First-principles data

PbBi2Te2Se2 in P2/m, +3% uniaxial strain along [100], other dimensions held by hybrid DFT (HSE06) → theoretical minimum direct band gap 0.904 eV
BiSbS₃ in C2/m by HSE06+D3 → theoretical minimum direct band gap 1.678 eV
KBa2BiO5 in Immm, -1.5% biaxial strain in the (010) plane, other dimensions held by LAK → theoretical minimum direct band gap 2.129 eV
ScPO₄ (scandium(III) phosphate) in P6₂22 by hybrid DFT (HSE06) → theoretical minimum direct band gap 6.868 eV
brookite titanium(IV) oxide in Pbca, shear strain of +6.75% between the [010] and [001] directions by B3LYP → theoretical minimum direct band gap 4.326 eV; vs observed: unstrained TiO2 (brookite, Pbca): band gap 3.0 eV
YS₂ (yttrium disulfide) in P2₁/c by r2SCANh → theoretical minimum direct band gap 2.056 eV
AlGa₄NP₄ in R3m by hybrid DFT (HSE06) → theoretical minimum direct band gap 0.918 eV, hole conductivity effective mass (directional harmonic mean) 0.271 m0
AgH4WNSe4 in I-4 by rev-vdW-DF2 → theoretical minimum direct band gap 1.465 eV
AgCuAl2S4 in I-42m, at 5 GPa by LAK → theoretical minimum direct band gap 2.493 eV
KBe₄As₂P in C2/m by PBE0 → theoretical minimum direct band gap 2.273 eV
HRhS2 in Pmn21, +1.6% biaxial strain in the (010) plane by HLE16 → theoretical minimum direct band gap 0.473 eV
BaSrSnS₄ in P2₁/m by PBEsol0 → theoretical minimum direct band gap 4.015 eV